Simulation summary

When the reaction [C4H10O3P]* + Ru(PhEt)(Et-chd) → [C4H10O3P]Ru(PhEt)* + Et-chd (Ru(PhEt)(Et-chd) = (1-ethyl-1,4-cyclohexadiene)(ethylbenzene)ruthenium) at a full inhibitor layer of butylphosphonic acid (bound by BuPO3H2 + OH* → PC4H10O3* + H2O; 0.7 per nm²) on methylated amorphous SiO2 (a model of SiOCH), with 2.8 Si-CH3 and 1.4 OH per nm² (1.45 nm² cell) is calculated with HSE06-D3(BJ)//r2SCAN+rVV10 (remark: not checked against measurements; from a constrained structure, not a true saddle; one patch of a glass that a learned potential made; the constraint may raise the top; the products lie above the transition state; the slab may have a lower form), the transition-state energy (relative to the separated reactants) is 1.85 eV.

We ran LAK on r2SCAN geometries on an O atom (bonded to 1 Ga and 2 Zn; 3.45 Å from the defect) at an O vacancy holding two H (charge +2; as one H on metal and a hydroxyl; the missing O was bonded to 2 In and 1 Ga; nearest metals Ga at 1.7 Å, In at 2.0 Å, In at 2.3 Å, In at 3.6 Å and Zn at 4.6 Å) in low-density amorphous InGaZnO4 (4.75 g/cm³) (remark: such values missed their lab check; a learned potential made the glass) and found that its quadrupole coupling C_Q of ¹⁷O is 4.93 MHz.